Q: What does r²SCAN+rVV10 give for Ag2Cl6DyLi in No. 146?
A: The D_calc is 4.27 g/cc and the energy relative to the most stable decomposition products is 26 meV/atom.

Task: estimate the r²SCAN result for In2LaNi in No. 63.
Answer: D_calc 7.80 g/cc, energy relative to the most stable decomposition products 14 meV/atom, cohesive energy of the solid 3.86 eV per atom and DOS at the Fermi level 0.60 per eV per atom

Q: What does PBE give for CsBrF6 in P63mc?
A: The D_calc is 1.80 g/cc, the energy relative to the most stable decomposition products is 33 meV/atom and the cohesive energy of the solid is 2.64 eV per atom.

Q: What does r²SCAN give for CsCuF6 in R-3m?
A: The D_calc is 3.82 g/cc, the energy relative to the most stable decomposition products is 35 meV/atom and the cohesive energy of the solid is 2.87 eV per atom.

Q: What does r²SCAN give for Pd(BF4)F3 in P3m1?
A: The D_calc is 3.59 g/cc, the energy relative to the most stable decomposition products is 71 meV/atom and the cohesive energy of the solid is 3.85 eV per atom.

Task: estimate the r²SCAN+U result for NiCoAlO4 in P4122.
Answer: D_calc 5.33 g/cc and energy relative to the most stable decomposition products 25 meV/atom

Task: estimate the PBE result for barium trisulfide in No. 113.
Answer: D_calc 3.80 g/cc and cohesive energy of the solid 3.85 eV per atom
As measured, it has a density of 3.94 g/cm³ (single crystal, X-ray density, X-ray diffraction).

Task: estimate the r²SCAN+rVV10 result for ordered In0.5Ga0.5Se in No. 6.
Answer: D_calc 5.29 g/cc, energy relative to the most stable decomposition products 14 meV/atom and cohesive energy of the solid 3.42 eV per atom

Task: estimate the r²SCAN+rVV10 result for RaFe2Se4 in I4/m.
Answer: D_calc 5.98 g/cc, energy relative to the most stable decomposition products -79 meV/atom and cohesive energy of the solid 4.20 eV per atom

Task: estimate the PBE result for BaCl6Cs2Eu in No. 146.
Answer: D_calc 3.27 g/cc, energy relative to the most stable decomposition products 17 meV/atom and cohesive energy of the solid 3.70 eV per atom

Task: estimate the r²SCAN+U result for Ca2O4V in No. 142.
Answer: D_calc 3.90 g/cc

Task: estimate the r²SCAN result for NaWSbO6 in P21.
Answer: D_calc 6.48 g/cc, energy relative to the most stable decomposition products 44 meV/atom and cohesive energy of the solid 5.16 eV per atom